Compound	Symmetry	System	Theory	Remark	Result	experimental value
ordered Ta0.5Nb0.5C	P4/mmm	-	DFT-PBEsol	-	volume 11 Å³ per atom	-
SnHf3O8	P3m1	+1.5% biaxial strain in the (0001) plane	PBE0@PBE	-	calculated smallest direct gap 6.326 eV	-
FeMnNi2	F-43m	-	DFT-PBEsol	not the ground state; doubtful	density of states within about 0.2 eV of the Fermi level 0.981 states/eV per atom	-
ZrSnS4	C2/m	-	DFT (LDA)	-	formation energy -1.2 eV per atom	-
GeSi5C5Sn	Pm	-1% biaxial strain in the (001) plane	DFT (r2SCAN)	-	calculated band gap 0.0 eV	-
WMo3S8	Imm2	-	PBE+D3(BJ)	-	formation energy -1.0 eV per atom	-
beta-diplatinum silicide	-	+2.4% uniaxial strain along [0001]	DFT-PBEsol	-	density of states within about 0.2 eV of the Fermi level 0.215 states/eV per atom	-
Sc3AlN4	C2/m	-2.4% biaxial strain in the (001) plane	DFT-PBEsol	-	longest distance from Sc to its first shell of neighbours 2.256 Å; strain normal to the (001) plane 1.526 %	-
ordered WS0.75Se1.25	Cm	+3% uniaxial strain along [010]	PBE0@PBE	-	calculated band gap 1.9 eV	-
CdGa2SnO6	P-3m1	-	rev-vdW-DF2	-	volume 12 Å³ per atom	-
GeSiO4	P321	at 6 GPa	DFT-PBEsol	-	hole mass (harmonic mean over directions) 1.893 m_e	-
Zr2N2S	P63/mmc	+2.25% shear strain between [1-100] and [11-20]	DFT (LDA)	-	lowest optical phonon at the zone centre (negative if imaginary) 74.09 cm⁻¹; mean electronic relative permittivity 9.822; long-wavelength refractive index (mean over directions) 3.134	-
NbTaSi2	Pmm2	-3% uniaxial strain along [001]	SCAN	-	calculated band gap 0.0 eV	-
wurtzite ZnS	P63mc	-	DFT-PBEsol	-	calculated band gap 2.2 eV	band gap = 3.91 eV (2H, 2 K, gap at Gamma)
Si6Ge5Sn	P3m1	+2% uniaxial strain along [0001], other dimensions held	PET-OMat-S (machine-learned potential)	-	energy relative to the unstrained cell 4.026 meV/atom; uniaxial stress, positive in tension 2.766 GPa	-
CuGaI4	I-4	+2.25% biaxial strain in the (001) plane	DFT-PBEsol	doubtful	electron effective mass 0.89 electron masses	-
silicon dicarbide	P-3m1	+0.5% biaxial strain in the (0001) plane	Tersoff (force field)	-	volume 9 Å³ per atom	-
rock-salt lanthanum nitride	Fm-3m	+4.5% shear strain between [110] and [001]	DFT (r2SCAN)	-	energy relative to the unstrained cell 8.777 meV/atom; shear stress 3.379 GPa	-
Hf2SnGeO8	Cmmm	-	DFT-PBE	-	hole mass (harmonic mean over directions) 1.773 m_e	-
wurtzite cadmium selenide	-	+0.75% shear strain between [11-20] and [1-100]	DFT (LDA)	-	energy relative to the unstrained cell 0.076 meV/atom; shear stress 0.116 GPa	-
InGaAl2N4	P3m1	-	DFT-PBE	-	calculated band gap 1.2 eV	-
Cs2OsBr6	Fm-3m	-	DFT-PBEsol	-	volume 33 Å³ per atom	-
MoReSe4	P-6m2	-	DFT (r2SCAN)	-	density of states within about 0.2 eV of the Fermi level 0.552 states/eV per atom	-
MgZrN2	Ima2	-	PET-MAD-S 1.6 (machine-learned potential)	-	volume 18 Å³ per atom	-